{"formula": "HZO", "sg": "Pc", "xc": "PBE", "lattice constant a [Å]": 5.166, "cell parameter along the b axis [Å]": 5.217, "length of lattice vector c [Å]": 5.351, "volumetric mass density [g/cc]": 7.794, "mean nearest-neighbour (NN) spacing [Å]": 2.087, "angle β between the conventional lattice vectors a and c [deg]": 99.66}
{"formula": "Ca2Si2AsP2Br3", "sg": "Cm", "xc": "PBEsol", "lattice constant a [Å]": 18.09, "cell parameter along the b axis [Å]": 4.029, "length of lattice vector c [Å]": 7.087, "volumetric mass density [g/cc]": 3.317, "mean nearest-neighbour (NN) spacing [Å]": 2.484, "angle β between the conventional lattice vectors a and c [deg]": 96.22}
{"formula": "Bi2IrCoO6", "sg": "P4mm", "xc": "rev-vdW-DF2", "lattice constant a [Å]": 3.908, "length of lattice vector c [Å]": 8.038, "volumetric mass density [g/cc]": 10.35, "mean nearest-neighbour (NN) spacing [Å]": 2.057}
{"formula": "InCuO", "sg": "Cmme", "xc": "PBE", "lattice constant a [Å]": 6.020, "cell parameter along the b axis [Å]": 8.346, "length of lattice vector c [Å]": 4.480, "volumetric mass density [g/cc]": 5.735, "mean nearest-neighbour (NN) spacing [Å]": 2.022}
{"formula": "SiCO4", "sg": "C2221", "case": "-3.6% uniaxial strain along [001]", "xc": "PBEsol", "lattice constant a [Å]": 6.299, "cell parameter along the b axis [Å]": 6.295, "length of lattice vector c [Å]": 6.013, "volumetric mass density [g/cc]": 2.900, "mean nearest-neighbour (NN) spacing [Å]": 1.425, "shortest Si–neighbor distance in the first coordination shell [Å]": 1.627}
{"formula": "Mg2SSe", "sg": "P-4m2", "case": "+1.6% uniaxial strain along [001]", "xc": "PBEsol", "lattice constant a [Å]": 4.071, "length of lattice vector c [Å]": 5.875, "volumetric mass density [g/cc]": 2.723, "mean nearest-neighbour (NN) spacing [Å]": 2.489, "shortest Se–neighbor distance in the first coordination shell [Å]": 2.555, "largest Se–ligand distance in the first coordination shell [Å]": 2.555}
{"formula": "NbMoSe3Te", "sg": "P3m1", "case": "+2% biaxial strain in the (0001) plane", "xc": "r²SCAN+D3(BJ)", "lattice constant a [Å]": 3.499, "length of lattice vector c [Å]": 13.12, "volumetric mass density [g/cc]": 6.604, "mean nearest-neighbour (NN) spacing [Å]": 2.612, "shortest Te–neighbor distance in the first coordination shell [Å]": 2.788, "largest Te–ligand distance in the first coordination shell [Å]": 2.788}
{"formula": "InAl3B2N6", "sg": "P3m1", "xc": "PBE", "lattice constant a [Å]": 3.040, "length of lattice vector c [Å]": 14.94, "volumetric mass density [g/cc]": 4.185, "mean nearest-neighbour (NN) spacing [Å]": 1.757}